R3m-phase InGaZnO₄ doped on the Zn site at Sb/(Sb + Zn) = 25 at.% (3.1×10²¹ Sb atoms/cm³), crystal with Ga and Zn on separate layers, periodic array of neutral dopants, at the pristine r2SCAN lattice, dopant site point group 1, spin-orbit coupling not included
functional: LAK on r2SCAN geometries
remark: not checked against measurements; the host is distorted throughout the cell; another form is close in energy, and other methods may prefer it; the valence band edge is ill-defined
theoretical first moment of the Sb s gap-state energy referenced to the VBM: 0.930 eV
theoretical bottom of the Sb s in-gap level, above E_VBM: 0.69 eV
theoretical upper limit of the Sb s impurity level in the bandgap, referenced to the VBM: 1.09 eV
filling of the Sb s level in the gap: 100 %
Sb character of the Sb s-like in-gap state: 29 %